Calculated properties

CoAl$_6$Si$_2$ [P31m], silicon-site indium (In$_\text{Si}$), substituted fraction x = 1/12 | HSE06 (remark: doubtful) | ΔE$_{sub}$: 0.83 eV
Li$_6$Ac$_2$AsP$_3$ [Cm] | r2SCAN | harmonic average of the effective mass of holes over crystal directions: 0.421 m_0 | G$_{VRH}$: 41.45 GPa | VRH-averaged elastic modulus E: 99.12 GPa | energy of mixing ΔE$_{mix}$ (reference states: Li$_3$AcP$_2$ and Li$_3$AcAs$_2$, both in space group P$\bar{3}$m1): 1.969 meV/atom | ν$_{VRH}$: 0.196 | polycrystalline P-wave velocity: 4.818 km s⁻¹
Hf$_2$Pt$_3$Ni$_3$ [P6$_3$/mmc], neutral missing nickel atom (v$_\text{Ni}$), 48-atom supercell, elemental reference states | r2SCAN | defect formation energy: 1.50 eV
YHSe2 [P21/m], sheet, 1 layer | N12-SX | calculated smallest direct gap: 3.230 eV
Ta$_3$Mo [C2/m] | PET-MAD-S 1.6 (machine-learned potential) | volume: 17.5 Å³ per atom
IrRh$_2$In$_3$ [Cmmm], (010) surface plane, 6.6 Å thick film | r2SCAN+SOC | electron work function: 4.63 eV
Ca$_2$Pd$_6$As$_3$ [P$\bar{6}$2m], (10$\bar{1}$0) surface plane, 18.9 Å thick film | HSEsol (remark: doubtful: it includes the strain energy of another functional's geometry) | γ$_{surf}$: 0.97 J m-2
ScCd$_3$InO$_6$ [R3m], cadmium-site sodium (Na$_\text{Cd}$) (site 2 of 3), substituted fraction x = 1/12 | r2SCAN | ΔE$_{sub}$: 0.98 eV